r2SCAN meta-GGA gives Sr2Sn3O8 (P63mc) a formation enthalpy of -2.2 eV/atom.
HSE06 hybrid DFT gives BeRh$_{2}$O$_{4}$ (Pnma, orthorhombic) a formation enthalpy of -1.5 eV/atom.